DFT results

compound & case & theory & remark & change in out-of-plane polarization from 0 to 1 MV/cm, for the softer sign of the field [μC/cm²] & capacitive energy density at 1 MV/cm (E ⊥ film plane, softer bias direction) [J/cm³] \\
\hline
perovskite SrTiO3 with 4 Ca for Sr in 8 formula units & one quasi-random cell, (111) film at 0% biaxial strain, space group P1, pseudocubic axes a ≤ b ≤ c, single domain at 0 K and fixed strain & r²SCAN+rVV10 with PBEsol's Born charges and ε∞ & this method missed its lab check; the perovskite cell's tilts and polarity may come from its cation order; the cell is polar, so this may be a frozen ferroelectric's response; r2SCAN+rVV10 missed a lab check of how strain shifts anatase's soft mode; omits the quantum motion that keeps real SrTiO3 non-polar & 15.21 & 6.54 \\
rutile TiO2 supercell (16 formula units) containing 1 oxygen vacancy and 2 Al substituting for Ti & most stable configuration found, (101)-oriented film coherently strained on SnO2, P1 symmetry, axes of the ideal rutile cell, monodomain, 0 K, fixed strain & LDA & the same calculation in r2SCAN+rVV10 missed its lab check; the rutile cell can't hold a distortion that may lower it; for one orientation of the dopants; r2SCAN+rVV10 missed a lab check of how strain shifts anatase's soft mode; undoped rutile TiO2 comes out much too soft & 7.60 & 3.91 \\
perovskite SrTiO3 & (111) film at +3% biaxial strain, space group Cc, pseudocubic axes a ≤ b ≤ c, single domain at 0 K and fixed strain & LDA & the same calculation in r2SCAN+rVV10 missed its lab check; seems to include a switch that may be irreversible; the cell is polar, so this may be a frozen ferroelectric's response; r2SCAN+rVV10 missed a lab check of how strain shifts anatase's soft mode; omits the quantum motion that keeps real SrTiO3 non-polar & 21.57 & 3.79 \\
Ca-alloyed SrTiO3 perovskite with 4 Ca on the Sr sublattice per 8 formula units & one quasi-random cell, (001) film clamped to the lattice of SrVO3, space group Pm, pseudocubic axes a ≤ b, single domain at 0 K and fixed strain & r²SCAN+rVV10 with PBEsol's Born charges and ε∞ & this method missed its lab check; the perovskite cell's tilts and polarity may come from its cation order; for one orientation of the dopants; the field probably drives it into or near another form; the cell is polar, so this may be a frozen ferroelectric's response; r2SCAN+rVV10 missed a lab check of how strain shifts anatase's soft mode; omits the quantum motion that keeps real SrTiO3 non-polar & 8.47 & 4.97 \\
Zr-alloyed SrTiO3 perovskite with 1 Zr on the Ti sublattice per 4 formula units & -1% biaxially strained (001) layer, P1 symmetry, pseudocubic setting with a ≤ b, single domain, fixed cell at 0 K & LDA & the same calculation in r2SCAN+rVV10 missed its lab check; for one orientation of the dopants; the cell is polar, so this may be a frozen ferroelectric's response; r2SCAN+rVV10 missed a lab check of how strain shifts anatase's soft mode; omits the quantum motion that keeps real SrTiO3 non-polar & 4.61 & 2.44 \\
rutile TiO2 supercell (8 formula units) containing 1 oxygen vacancy and 2 Ga substituting for Ti & lowest-energy configuration sampled, (001) thin film at 0% biaxial epitaxial strain, space group P1, axes referred to ideal rutile with a ≤ b, monodomain at 0 K and constant strain & GGA-PBEsol & the same calculation in r2SCAN+rVV10 missed its lab check; functionals disagree on whether it's polar; the cell is polar, so this may be a frozen ferroelectric's response; r2SCAN+rVV10 missed a lab check of how strain shifts anatase's soft mode; undoped rutile TiO2 comes out much too soft & 5.24 & 2.62 \\
TiO2:Al,H (rutile, 1 Al_Ti + 1 H_i in 8 f.u.) & lowest-energy configuration sampled, (110) thin film at +2% biaxial epitaxial strain, space group P1, axes referred to ideal rutile with a ≤ b, monodomain at 0 K and constant strain & LDA & the same calculation in r2SCAN+rVV10 missed its lab check; the cell is polar, so this may be a frozen ferroelectric's response; r2SCAN+rVV10 missed a lab check of how strain shifts anatase's soft mode; undoped rutile TiO2 comes out much too soft & 7.35 & 3.66 \\
perovskite CaTiO3 & (001) film at -3% biaxial strain, space group Pm, pseudocubic axes a ≤ b, single domain at 0 K and fixed strain & r²SCAN+rVV10 with PBEsol's Born charges and ε∞ & this method missed its lab check; the cell is polar, so this may be a frozen ferroelectric's response; r2SCAN+rVV10 missed a lab check of how strain shifts anatase's soft mode; r2SCAN+rVV10 overestimates undoped CaTiO3's permittivity & 4.21 & 2.21 \\
rutile TiO2 supercell (16 formula units) containing 1 oxygen vacancy and 2 Al substituting for Ti & lowest arrangement found, (101) film strained 50% of the way to the lattice of MoO2, space group P1, the ideal rutile cell's axes, single domain at 0 K and fixed strain & LDA & the same calculation in r2SCAN+rVV10 missed its lab check; the rutile cell can't hold a distortion that may lower it; for one orientation of the dopants; seems to include a switch that may be irreversible; the cell is polar, so this may be a frozen ferroelectric's response; r2SCAN+rVV10 missed a lab check of how strain shifts anatase's soft mode; undoped rutile TiO2 comes out much too soft & 26.22 & 4.95 \\
rutile TiO2 with 2 Ga for Ti and 1 O vacancy in 8 formula units & lowest arrangement found, (101) film clamped to the lattice of IrO2, space group P1, the ideal rutile cell's axes, single domain at 0 K and fixed strain & r²SCAN+rVV10 with PBEsol's Born charges and ε∞ & this method missed its lab check; for one orientation of the dopants; r2SCAN+rVV10 missed a lab check of how strain shifts anatase's soft mode; undoped rutile TiO2 comes out much too soft & 7.04 & 3.59 \\
perovskite SrTiO3 with 1 Hf for Ti in 4 formula units & (001) film clamped to the lattice of LaNiO3, space group P4, pseudocubic axes a ≤ b, single domain at 0 K and fixed strain & GGA-PBEsol & the same calculation in r2SCAN+rVV10 missed its lab check; for one orientation of the dopants; the cell is polar, so this may be a frozen ferroelectric's response; r2SCAN+rVV10 missed a lab check of how strain shifts anatase's soft mode; omits the quantum motion that keeps real SrTiO3 non-polar & 3.83 & 1.93 \\
perovskite-structured SrTiO3 & (110) film clamped to the lattice of LaNiO3, space group Imm2, pseudocubic axes a ≤ b, single domain at 0 K and fixed strain & GGA-PBEsol & the same calculation in r2SCAN+rVV10 missed its lab check; functionals disagree on whether it's polar; seems to include a switch that may be irreversible; the cell is polar, so this may be a frozen ferroelectric's response; r2SCAN+rVV10 missed a lab check of how strain shifts anatase's soft mode; omits the quantum motion that keeps real SrTiO3 non-polar & 36.30 & 4.75 \\
Zr-alloyed SrTiO3 perovskite with 1 Zr on the Ti sublattice per 4 formula units & (001) film coherently strained to SrRuO3, space group P4, pseudocubic axes a ≤ b, single domain, 0 K, constant strain & r²SCAN+rVV10 with PBEsol's Born charges and ε∞ & this method missed its lab check; functionals give different space groups; for one orientation of the dopants; the cell is polar, so this may be a frozen ferroelectric's response; r2SCAN+rVV10 missed a lab check of how strain shifts anatase's soft mode; omits the quantum motion that keeps real SrTiO3 non-polar & 3.88 & 1.98 \\
rutile TiO2 with 1 Ti replaced by Sn in a supercell of 8 formula units & (001) film at +2% biaxial strain, space group P1, the ideal rutile cell's axes a ≤ b, single domain at 0 K and fixed strain & r²SCAN+rVV10 with PBEsol's Born charges and ε∞ & this method missed its lab check; functionals disagree on whether it's polar; the cell is polar, so this may be a frozen ferroelectric's response; r2SCAN+rVV10 missed a lab check of how strain shifts anatase's soft mode; undoped rutile TiO2 comes out much too soft & 15.27 & 6.30 \\
perovskite BaTiO3 & (001) film at 0% biaxial strain, space group R3m, pseudocubic axes a ≤ b, single domain at 0 K and fixed strain & r²SCAN+rVV10 with PBEsol's Born charges and ε∞ & this method missed its lab check; the cell is polar, so this may be a frozen ferroelectric's response; r2SCAN+rVV10 missed a lab check of how strain shifts anatase's soft mode & 5.39 & 2.96 \\
rutile TiO2 with 2 Al for Ti and 1 O vacancy in 8 formula units & lowest arrangement found, (101) film clamped to the lattice of IrO2, space group P1, the ideal rutile cell's axes, single domain at 0 K and fixed strain & r²SCAN+rVV10 with PBEsol's Born charges and ε∞ & this method missed its lab check; r2SCAN+rVV10 missed a lab check of how strain shifts anatase's soft mode; undoped rutile TiO2 comes out much too soft & 5.30 & 2.63 \\
perovskite-structured KNbO3 & epitaxial (001) film at -2% misfit strain, P4mm symmetry, apc ≤ bpc, single-domain state at 0 K, strain held fixed & GGA-PBEsol & the same calculation in r2SCAN+rVV10 missed its lab check; the cell is polar, so this may be a frozen ferroelectric's response; r2SCAN+rVV10 missed a lab check of how strain shifts anatase's soft mode & 1.25 & 0.63 \\
rutile TiO2 with 1 Ti replaced by Sn in a supercell of 8 formula units & (110) film clamped to the lattice of IrO2, space group P1, the ideal rutile cell's axes a ≤ b, single domain at 0 K and fixed strain & GGA-PBEsol & the same calculation in r2SCAN+rVV10 missed its lab check; seems to include a switch that may be irreversible; the cell is polar, so this may be a frozen ferroelectric's response; r2SCAN+rVV10 missed a lab check of how strain shifts anatase's soft mode; undoped rutile TiO2 comes out much too soft & 33.95 & 13.88 \\
rutile TiO2 with 2 Al for Ti and 1 O vacancy in 8 formula units & lowest arrangement found, (101) film strained 50% of the way to the lattice of MoO2, space group P1, the ideal rutile cell's axes, single domain at 0 K and fixed strain & LDA & the same calculation in r2SCAN+rVV10 missed its lab check; r2SCAN+rVV10 missed a lab check of how strain shifts anatase's soft mode; undoped rutile TiO2 comes out much too soft & 5.35 & 2.64 \\
rutile TiO2 with 2 Ga for Ti and 1 O vacancy in 8 formula units & lowest arrangement found, (101) film clamped to the lattice of SnO2, space group P1, the ideal rutile cell's axes, single domain at 0 K and fixed strain & r²SCAN+rVV10 with PBEsol's Born charges and ε∞ & this method missed its lab check; for one orientation of the dopants; the cell is polar, so this may be a frozen ferroelectric's response; r2SCAN+rVV10 missed a lab check of how strain shifts anatase's soft mode; undoped rutile TiO2 comes out much too soft & 6.83 & 3.70 \\
rutile TiO2 with 2 Al for Ti and 1 O vacancy in 16 formula units & lowest arrangement found, (101) film at -2% biaxial strain, space group P1, the ideal rutile cell's axes, single domain at 0 K and fixed strain & LDA & the same calculation in r2SCAN+rVV10 missed its lab check; the rutile cell can't hold a distortion that may lower it; for one orientation of the dopants; the cell is polar, so this may be a frozen ferroelectric's response; r2SCAN+rVV10 missed a lab check of how strain shifts anatase's soft mode; undoped rutile TiO2 comes out much too soft & 14.34 & 6.36 \\
perovskite-phase SrTiO3 with La occupying 1 of the Sr sites and Al occupying 1 of the Ti sites in 4 formula units & lowest arrangement found, (111) film at -2% biaxial strain, space group P1, pseudocubic axes a ≤ b ≤ c, single domain at 0 K and fixed strain & r²SCAN+rVV10 with PBEsol's Born charges and ε∞ & this method missed its lab check; for one orientation of the dopants; the cell is polar, so this may be a frozen ferroelectric's response; r2SCAN+rVV10 missed a lab check of how strain shifts anatase's soft mode; omits the quantum motion that keeps real SrTiO3 non-polar & 6.28 & 3.13 \\
rutile TiO2 supercell (8 formula units) containing 1 oxygen vacancy and 2 Al substituting for Ti & lowest-energy configuration found, (001) film under +2% biaxial strain, space group Cm, ideal rutile axes with a ≤ b, single domain at 0 K and constant strain & GGA-PBEsol & the same calculation in r2SCAN+rVV10 missed its lab check; the cell is polar, so this may be a frozen ferroelectric's response; r2SCAN+rVV10 missed a lab check of how strain shifts anatase's soft mode; undoped rutile TiO2 comes out much too soft & 8.03 & 4.04 \\
rutile TiO2 with 1 Ti replaced by Hf in a supercell of 8 formula units & single-domain pseudomorphic (101) film on MoO2, P1 symmetry, referred to the ideal rutile axes, at constant strain and 0 K & r²SCAN+rVV10 with PBEsol's Born charges and ε∞ & this method missed its lab check; for one orientation of the dopants; the cell is polar, so this may be a frozen ferroelectric's response; r2SCAN+rVV10 missed a lab check of how strain shifts anatase's soft mode; undoped rutile TiO2 comes out much too soft & 14.75 & 6.19 \\
rutile TiO2 supercell (8 formula units) containing 1 oxygen vacancy and 1 Mg substituting for Ti & (110) layer lattice-matched by strain to MoO2, lowest in energy of the arrangements tried, space group P1, parent rutile cell axes with a ≤ b, single domain under constant strain at 0 K & r²SCAN+rVV10 with PBEsol's Born charges and ε∞ & this method missed its lab check; for one orientation of the dopants; the cell is polar, so this may be a frozen ferroelectric's response; r2SCAN+rVV10 missed a lab check of how strain shifts anatase's soft mode; undoped rutile TiO2 comes out much too soft & 3.38 & 1.70 \\
rutile TiO2 supercell (8 formula units) containing 1 oxygen vacancy and 2 Sc substituting for Ti & lowest in energy of the configurations sampled, (110) film fully strained on SnO2, Cm structure, undistorted rutile axes a ≤ b, monodomain at 0 K with strain held fixed & LDA & the same calculation in r2SCAN+rVV10 missed its lab check; for one orientation of the dopants; r2SCAN+rVV10 missed a lab check of how strain shifts anatase's soft mode; undoped rutile TiO2 comes out much too soft & 2.46 & 1.25 \\
rutile TiO2 with 1 Si for Ti in 8 formula units & (101) film clamped to the lattice of MoO2, space group P1, the ideal rutile cell's axes, single domain at 0 K and fixed strain & LDA & the same calculation in r2SCAN+rVV10 missed its lab check; the cell is polar, so this may be a frozen ferroelectric's response; r2SCAN+rVV10 missed a lab check of how strain shifts anatase's soft mode; undoped rutile TiO2 comes out much too soft & 5.42 & 2.72 \\
rutile TiO2 supercell (8 formula units) containing 1 oxygen vacancy and 2 Sc substituting for Ti & most stable configuration found, (101)-oriented film coherently strained on IrO2, P1 symmetry, axes of the ideal rutile cell, monodomain, 0 K, fixed strain & LDA & the same calculation in r2SCAN+rVV10 missed its lab check; r2SCAN+rVV10 missed a lab check of how strain shifts anatase's soft mode; undoped rutile TiO2 comes out much too soft & 3.63 & 1.82 \\
Ba-alloyed SrTiO3 perovskite with 3 Ba on the Sr sublattice per 4 formula units & lowest arrangement found, (110) film at 0% biaxial strain, space group Pm, pseudocubic axes a ≤ b, single domain at 0 K and fixed strain & LDA & the same calculation in r2SCAN+rVV10 missed its lab check; for one orientation of the dopants; seems to include a switch that may be irreversible; the cell is polar, so this may be a frozen ferroelectric's response; r2SCAN+rVV10 missed a lab check of how strain shifts anatase's soft mode; omits the quantum motion that keeps real SrTiO3 non-polar & 48.80 & 4.31 \\
TiO2:Al,Ta (rutile, 1 Al_Ti + 1 Ta_Ti in 8 f.u.) & lowest-energy configuration found, (001) film under 0% biaxial strain, space group Cm, ideal rutile axes with a ≤ b, single domain at 0 K and constant strain & r²SCAN+rVV10 with PBEsol's Born charges and ε∞ & this method missed its lab check; the cell is polar, so this may be a frozen ferroelectric's response; r2SCAN+rVV10 missed a lab check of how strain shifts anatase's soft mode; undoped rutile TiO2 comes out much too soft & 8.07 & 4.05 \\
rutile TiO2 with 1 Ti replaced by Zr in a supercell of 8 formula units & single-domain pseudomorphic (101) film on MoO2, P1 symmetry, referred to the ideal rutile axes, at constant strain and 0 K & GGA-PBEsol & the same calculation in r2SCAN+rVV10 missed its lab check; for one orientation of the dopants; the cell is polar, so this may be a frozen ferroelectric's response; r2SCAN+rVV10 missed a lab check of how strain shifts anatase's soft mode; undoped rutile TiO2 comes out much too soft & 14.03 & 6.91 \\
rutile TiO2 with 1 Ti replaced by Ge in a supercell of 8 formula units & (110) film clamped to the lattice of SnO2, space group P1, the ideal rutile cell's axes a ≤ b, single domain at 0 K and fixed strain & LDA & the same calculation in r2SCAN+rVV10 missed its lab check; for one orientation of the dopants; the cell is polar, so this may be a frozen ferroelectric's response; r2SCAN+rVV10 missed a lab check of how strain shifts anatase's soft mode; undoped rutile TiO2 comes out much too soft & 5.36 & 2.79 \\